Calculated properties

1. MgCN2 (R-3m): GGA-PBEsol polycrystalline shear modulus in the Voigt-Reuss-Hill approximation 25.95 GPa, isotropic Young's modulus in the Voigt–Reuss–Hill (VRH) scheme 71.76 GPa, elastic stiffness constant C11 147.0 GPa, elastic stiffness constant C12 45.06 GPa, elastic stiffness constant C13 60.15 GPa
2. AlN, uniaxial [1-100] strain of +2.4%: GGA-PBEsol polycrystalline shear modulus in the Voigt-Reuss-Hill approximation 117.6 GPa, isotropic Young's modulus in the Voigt–Reuss–Hill (VRH) scheme 292.9 GPa, strain-induced change in total energy 5.847 meV/atom, axial stress under uniaxial loading (tensile positive) 7.556 GPa, Poisson's ratio (Voigt–Reuss–Hill average) 0.245; vs experiment: unstrained AlN (P63mc): shear modulus 131 GPa (ceramic, average over several tests, plate impact tests), Young's modulus 350 GPa (typical value), Poisson's ratio 0.25 (ceramic, 298 K)
3. ordered CaTe0.5Se0.5 (P4/mmm): GGA-PBEsol polycrystalline shear modulus in the Voigt-Reuss-Hill approximation 29.25 GPa, isotropic Young's modulus in the Voigt–Reuss–Hill (VRH) scheme 72.22 GPa, largest normal-mode wavenumber at the simulation cell's Brillouin-zone center 214.4 cm-1, energy relative to the composition-weighted average of CaSe and CaTe in their Fm-3m forms 45.38 meV/atom, Poisson's ratio (Voigt–Reuss–Hill average) 0.234, polycrystalline P-wave velocity 4.481 km s⁻¹
4. Heusler NbRu2Al, under an applied pressure of 3 GPa: PET-OMAD-S (machine-learned potential) polycrystalline shear modulus in the Voigt-Reuss-Hill approximation 130.2 GPa, isotropic Young's modulus in the Voigt–Reuss–Hill (VRH) scheme 331.4 GPa, elastic stiffness constant C11 419.7 GPa, elastic stiffness constant C12 154.4 GPa, elastic stiffness constant C44 128.6 GPa, Poisson's ratio (Voigt–Reuss–Hill average) 0.273